Simulation summary

elementary step cyclo[CCHCH(O)CHCHCH]* + O* -> cyclo[CCCH(O)CHCHCH]* + OH* on the Ru(10-15) surface / harmonic transition-state theory on r2SCAN+rVV10//rev-vdW-DF2 (remark: the same calculation in rev-vdW-DF2 missed its lab check on barriers) / common logarithm of the rate constant of the forward reaction in s⁻¹ per site, at 200 °C and unit coverages 0.7 / common logarithm of the rate constant of the forward reaction in s⁻¹ per site, at 300 °C and unit coverages 2.9 / common logarithm of the rate constant of the forward reaction in s⁻¹ per site, at 400 °C and unit coverages 4.5 / base-10 logarithm of the per-site reverse rate constant in s⁻¹ at 300 °C and unit coverages 1.4